Computed values

Cu8 S12 Ta2 W1 (space group I-42m) by r2SCAN+rVV10 -> volumetric mass density 5.11 g/cm^3, decomposition energy ΔE_d (compound minus competing phases) 55 meV/atom, cohesion energy 4.71 eV/atom, electronic density of states at the Fermi level N(E_F) 0.14 per eV per atom